compound	case	theory	remark	average Z*_Born(Si) [e]	average Z*_Born(Hf) [e]	average Z*_Born(Zr) [e]	average Z*_Born(O) [e]
P42/nmc tetragonal Hf0.5Zr0.5O2 containing 6.25% silicon on the metal sites	on a (001) polar-phase template at -2% epitaxial strain, in its own energetically favored orientation, one Hf15Zr15Si2O64 quasirandom configuration	r2SCAN+rVV10	the tetragonal cell is distorted, and is tetragonal only on average	3.92	5.20	5.28	-2.58